Simulation summary

With DFT-r2SCAN, we obtain for MoMnP (space group No. 11) a N(EF) of 0.57 per eV per atom.

Calculations on G-phase Ta6Ni16Si7 with DFT-r2SCAN yield a N(EF) of 0.59 per eV per atom.

Calculations on CaIrP (space group No. 26) with DFT-r2SCAN yield a N(EF) of 0.51 per eV per atom.

Calculations on Zr6AlSn (space group No. 123) with DFT-r2SCAN yield a N(EF) of 0.80 per eV per atom.

Calculations on CuSnAs2 (space group Pmn21) with DFT-r2SCAN yield a N(EF) of 0.44 per eV per atom.

Calculations on Pt7Cu (space group Fm-3m) with DFT-r2SCAN yield a N(EF) of 1.16 per eV per atom.

Calculations on Y5Co2Ir (space group I4/mcm) with DFT-r2SCAN yield a N(EF) of 0.74 per eV per atom.

With DFT-r2SCAN, we obtain for TiVCu4In2 (space group No. 123) a N(EF) of 0.46 per eV per atom.

Calculations on Ca3LaMg2 (space group Pmc21) with DFT-r2SCAN yield a N(EF) of 1.12 per eV per atom.

Calculations on ScPd2AgGa2 (space group No. 164) with DFT-r2SCAN yield a N(EF) of 0.42 per eV per atom.

With DFT-r2SCAN, we obtain for LiAg2NpS4 (space group No. 10) a N(EF) of 0.059 per eV per atom.

With DFT-r2SCAN, we obtain for Ba4Zn5Al (space group I4mm) a N(EF) of 0.45 per eV per atom.

Calculations on Zr4MnCu3 (space group No. 123) with DFT-r2SCAN yield a N(EF) of 0.61 per eV per atom.

Calculations on NiPtP (space group No. 31) with DFT-r2SCAN yield a N(EF) of 0.37 per eV per atom.

Calculations on HfPd7Ge2 (space group No. 139) with DFT-r2SCAN yield a N(EF) of 0.21 per eV per atom.

Calculations on AgAu5Zn8 (space group No. 82) with DFT-r2SCAN yield a N(EF) of 0.28 per eV per atom.

With r2SCAN+rVV10, we obtain for Li2UTe3 (space group No. 12) a N(EF) of 0.17 per eV per atom.

Calculations on CuTiSnS4 (space group No. 74) with DFT-r2SCAN yield a N(EF) of 0.28 per eV per atom.

With DFT-r2SCAN, we obtain for CuZnGa4 (space group No. 140) a N(EF) of 0.24 per eV per atom.

Calculations on SrY3Al8 (space group No. 160) with DFT-r2SCAN yield a N(EF) of 0.65 per eV per atom.

Calculations on HfPd9Zn2 (space group No. 123) with DFT-r2SCAN yield a N(EF) of 0.83 per eV per atom.

With DFT-r2SCAN, we obtain for Mo2C (space group P-3m1) a N(EF) of 0.45 per eV per atom.

With DFT-r2SCAN, we obtain for BaAgGa11 (space group No. 12) a N(EF) of 0.34 per eV per atom.

With r2SCAN+rVV10, we obtain for Ta3NbMoS10 (space group No. 160) a N(EF) of 0.12 per eV per atom.

With DFT-r2SCAN, we obtain for Ca2In3Ga2 (space group C2/m) a N(EF) of 0.45 per eV per atom.

With DFT-r2SCAN, we obtain for MnNiPtAl (space group I-4m2) a N(EF) of 0.31 per eV per atom.

Calculations on Ag6Ga2Sn (space group No. 15) with DFT-r2SCAN yield a N(EF) of 0.26 per eV per atom.

With DFT-r2SCAN, we obtain for EuIrGa2 (space group No. 63) a N(EF) of 0.76 per eV per atom.

Calculations on Mg2Ir12P7 (space group No. 174) with DFT-r2SCAN yield a N(EF) of 0.43 per eV per atom.

Calculations on Sb4S3 (space group No. 166) with r2SCAN+rVV10 yield a N(EF) of 0.086 per eV per atom.

With DFT-r2SCAN, we obtain for Nb3Ru4Cu (space group I4/mmm) a N(EF) of 0.26 per eV per atom.

Calculations on V3Ga (space group Cmcm) with DFT-r2SCAN yield a N(EF) of 0.49 per eV per atom.